First-principles data

KMg2BO3Cl2 (R32)
functional: PBEsol
average high-frequency dielectric constant: 2.251
isotropically averaged refractive index n(λ → ∞): 1.500
Δn (n_e − n_o): -0.023

VRuAuZn (F-43m)
functional: PBEsol
remark: without LO-TO splitting
maximum zone-center phonon frequency (no LO-TO splitting): 197 cm⁻¹

CeAgO (P4/nmm)
functional: PBEsol
wavenumber of the lowest-lying optical phonon at the Brillouin zone centre (negative if imaginary): 59.81 cm⁻¹

TaAlSi (P3212, no. 153)
functional: N12
D(E) averaged from about 0.2 eV below to about 0.2 eV above E_F: 0.439 states/eV per atom

CaMg2As2 (P-3m1, no. 164)
functional: PBEsol
calculated minimum vertical band gap: 1.582 eV

YScIrNi (F-43m, no. 216)
functional: SevenNet-l3i5 (machine-learned potential)
wavenumber of the lowest-lying optical phonon at the Brillouin zone centre (negative if imaginary): 83.68 cm⁻¹

Ni3In (P63/mmc, no. 194), (11-20) biaxial strain, ε_∥ = +4.5%, ε_⊥ = 0
functional: r2SCAN
magnetic moment: 0.30 Bohr magnetons per atom

K2HfTeO6 (Fm-3m, no. 225), [001] axis strained uniaxially by -2.4%
functional: r2SCAN
theoretical density: 6.317 g/cc
mean NN distance: 2.101 Å
d_min(O–first shell): 1.889 Å
maximum distance from O to its first-shell neighbors: 2.089 Å
average Poisson strain: 0.379 %